Calculated properties

CN2NbZr2 (P-3m1, trigonal), (11-20) slab, 9.6 Å thick film
functional: DFT-PBEsol
electronic density of states near the Fermi level (within about 0.2 eV): 0.323 states/eV per atom

S2SnSr (P2_1/m, monoclinic), (001) slab, 11.8 Å thick film
functional: optB86b-vdW
ionization energy: 3.0 eV

ordered In1.5Ga0.5S3 (P1, triclinic)
functional: PET-OMat-S+D3(BJ) (machine-learned potential)
K_0: 30 GPa

C2CsO2 (C2/m, monoclinic), neutral Cs interstitial, supercell of 40 atoms
functional: DFT-r2SCAN
total magnetization of the cell: 1 μ_B
largest on-site spin moment: 0.061 μ_B